Computed values

MoS2 (P63/mmc), cleavage on the (0001) plane, 2H polytype, cut between atomic planes 3.10 Å apart, with S outermost on both sides by r²SCAN+rVV10 (remark: on a k-mesh that may miss the band edges) -> calculated energy gap Eg after rigid separation to a large distance 1.13 eV
cyclo[C(CH2CH3)(O)CCCHCH](ads) + O(ads) → cyclo[C(CH2CH3)(O)CCCCH](ads) + OH(ads) on Ru(10-15) by rev-vdW-DF2 -> TS C···H distance (bond cleavage) 1.53 Å, r(H···O) of the newly forming bond in the transition structure 1.25 Å, imaginary frequency of the transition state (magnitude, rigid slab) 1763 cm-1, net atomic Bader charges summed over the adsorbate in the transition state -2.11 e, zero-point energy contribution to the forward activation barrier -0.19 eV
P42/nmc tetragonal ZrO2 containing 12.5% silicon on the metal sites, fully relaxed, single Zr28Si4O64 SQS by r²SCAN+rVV10 (remark: not checked against measurements; the tetragonal cell is distorted, and is tetragonal only on average) -> K_VRH 194 GPa, shear modulus (Voigt–Reuss–Hill average) 51 GPa
unsupported (100) nanosheet comprising 6 cationic layers of m-ZrO2 (P21/c), ε∥ = -1.5% (biaxial), no surface passivation by r²SCAN+rVV10 (remark: the same calculation in HSE06 missed its lab check; the k-mesh can miss a band edge) -> bulk-referenced ionization potential (average of the two surfaces) 7.72 eV
amorphous Ga-Zn oxide (Ga:Zn = 1:1), Ga atom (bonded to 4 O; 3.60 Å from the defect) at an O vacancy holding two H (charge +2; as one H on metal and a hydroxyl; the missing O was bonded to 2 Ga and 1 Zn; nearest metals Ga at 1.7 Å, Ga at 2.1 Å, Zn at 2.2 Å, Zn at 3.3 Å and Zn at 3.5 Å) by r2SCAN meta-GGA (remark: such values missed their lab check; a learned potential made the glass) -> ⁷¹Ga quadrupolar coupling constant C_Q 12.5 MHz, electric-field-gradient (EFG) asymmetry η 0.69
ionizing electron collision that splits a free BaCl molecule to give Cl + Ba⁺ + 2e by r²SCAN-D4//ωB97X-D3(BJ) (remark: not checked against measurements) -> thermochemical threshold at 0 K 9.96 eV
the gas-phase reaction AlBr3(NMe3) → AlBr3 + NMe3 by a collision-limit estimate on r²SCAN-D4//PBE0-D3(BJ) (remark: not checked against measurements) -> log10 k∞ (s⁻¹), upper bound, 200 °C 0.2, log10 k∞ (s⁻¹), upper bound, 300 °C 3.5, log10 k∞ (s⁻¹), upper bound, 400 °C 5.8
fcc Rh Σ9 (221)[1-10] symmetrical tilt grain boundary containing B, interstitial solute, 2.31×10¹⁴ atoms/cm² by r²SCAN + Landauer transport (remark: this method missed its lab check on pure metals' clean boundaries; may not be converged) -> change in specific resistance relative to the clean grain boundary 0.033 fΩ m², RA 0.438 fΩ m², average electron reflection coefficient 49.7 %, Landauer conductance per unit area 1.135 ×10¹⁵ S/m²